Calculated properties

According to B2GP-PLYP-D3(BJ)//ωB97X-D3(BJ), gaseous Ir(OMe) (name: methoxoiridium) (remark: the singlet is spin-contaminated, so the true gap is probably about twice this) has a ΔE_elec(singlet − triplet) of 0.28 eV.
According to ωB97M-V//ωB97X-D3(BJ), gaseous WCl5(NHMe2)⁻ (triplet, anion of: pentachloro(dimethylamine)tungsten) (remark: the singlet is spin-contaminated, so the true gap is probably about twice this) has a ΔE_elec(singlet − triplet) of 0.33 eV.
According to r2SCAN-D4//ωB97X-D3(BJ), gaseous TaClBr3⁻ (triplet, anion of: tribromochlorotantalum) (remark: the singlet is spin-contaminated, so the true gap is probably about twice this) has a ΔE_elec(singlet − triplet) of 0.31 eV.
At the r2SCAN-D4//ωB97X-D3(BJ) level, gaseous WOI⁺ (triplet, cation of: iodooxotungsten) (remark: the singlet is spin-contaminated, so the true gap is probably about twice this) shows a ΔE_elec(singlet − triplet) of 0.22 eV.
At the PBE0-D3(BJ)//ωB97X-D3(BJ) level, gaseous RhO(OH) (name: hydroxooxorhodium) (remark: the singlet is spin-contaminated, so the true gap is probably about twice this) shows a ΔE_elec(singlet − triplet) of 0.17 eV.
At the PBE0-D3(BJ)//ωB97X-D3(BJ) level, gaseous RhHF2 (name: difluorohydridorhodium) (remark: the singlet is spin-contaminated, so the true gap is probably about twice this) shows a ΔE_elec(singlet − triplet) of 0.32 eV.
At the r2SCAN-D4//ωB97X-D3(BJ) level, gaseous P(OH)2⁻ (triplet, in loosely held pieces, anion of: dihydroxophosphorus) (remark: a ground state's spin is unsure) shows a ΔE_elec(singlet − triplet) of 0.40 eV.
According to ωB97M-V//ωB97X-D3(BJ), gaseous MoCl3(OMe) (name: trichloro(methoxo)molybdenum) (remark: the singlet is spin-contaminated, so the true gap is probably about twice this) has a ΔE_elec(singlet − triplet) of 0.33 eV.